NaLaAlTaO6 [F-43m] | DFT (PBEsol) | density 6.773 g/cm³ | mean distance to the nearest neighbour 2.060 Å | lattice constant a 7.702 Å | mean distance from the Al site to its 6 nearest neighbours 1.884 Å
ZrSi3CGe3 [Pmm2] | DFT (PBEsol) | density 4.348 g/cm³ | mean distance to the nearest neighbour 2.177 Å | lattice constant a 3.864 Å | lattice constant b 7.043 Å | lattice constant c 5.690 Å | mean distance from the Zr site to its 2 nearest neighbours 2.196 Å
NiAs-type titanium arsenide | DFT (PBE) | density 5.730 g/cm³ | mean distance to the nearest neighbour 2.611 Å | lattice constant a 3.663 Å | lattice constant c 6.125 Å | mean distance from the Ti site to its 8 nearest neighbours 2.724 Å [measured: a = 3.64, c = 6.15 Å (β, NiAs type)]
Ag2KVF6 [Fm-3m] | DFT (PBEsol) | density 4.356 g/cm³ | mean distance to the nearest neighbour 2.170 Å | lattice constant a 8.618 Å | mean distance from the Ag site to its 12 nearest neighbours 3.059 Å
CdF2 [Pnma] | DFT (PBE) | density 6.403 g/cm³ | mean distance to the nearest neighbour 2.293 Å | lattice constant a 5.862 Å | lattice constant b 3.693 Å | lattice constant c 7.208 Å | mean distance from the Cd site to its 7 nearest neighbours 2.348 Å [measured: CdF2 (Fm-3m): density = 6.33 g/cm³ (298 K)]
ZrGeS3Se [P3m1] | PBE+D3(BJ) | density 4.435 g/cm³ | mean distance to the nearest neighbour 2.513 Å | lattice constant a 3.545 Å | lattice constant c 11.66 Å | mean distance from the Zr site to its 6 nearest neighbours 2.594 Å
vanadium carbide (VC) [P6_3/mmc] | DFT (PBE) | density 4.939 g/cm³ | mean distance to the nearest neighbour 1.998 Å | lattice constant a 3.461 Å | lattice constant c 4.081 Å | mean distance from the V site to its 5 nearest neighbours 2.015 Å [measured: VC (Fm-3m): density = 5.77 g/cm³ (specific gravity)]
ordered In0.75Ga0.25S [I-42m] | r2SCAN meta-GGA | density 4.586 g/cm³ | mean distance to the nearest neighbour 2.547 Å | lattice constant a 7.859 Å | lattice constant c 6.359 Å | mean distance from the S site to its 2 nearest neighbours 2.397 Å
aluminum arsenate (AlAsO4) [P3_221] | DFT (PBE) | density 3.150 g/cm³ | mean distance to the nearest neighbour 1.724 Å | lattice constant a 5.137 Å | lattice constant c 11.48 Å | mean distance from the As site to its 4 nearest neighbours 1.716 Å [measured: density = 3.25 g/cm³, a = 5.06 Å]
CSi7 [R3] | DFT (PBEsol) | density 2.783 g/cm³ | mean distance to the nearest neighbour 2.078 Å | lattice constant a 8.753 Å | lattice constant c 5.628 Å | mean distance from the C site to its 4 nearest neighbours 1.962 Å
TiSSe [P3m1] | PBE+D3(BJ) | density 4.543 g/cm³ | mean distance to the nearest neighbour 2.450 Å | lattice constant a 3.417 Å | lattice constant c 5.745 Å | mean distance from the Ti site to its 6 nearest neighbours 2.476 Å
MgZn2O3 [P3m1] | DFT (PBEsol) | density 4.739 g/cm³ | mean distance to the nearest neighbour 1.972 Å | lattice constant a 3.236 Å | lattice constant c 15.70 Å | mean distance from the O site to its 4 nearest neighbours 1.975 Å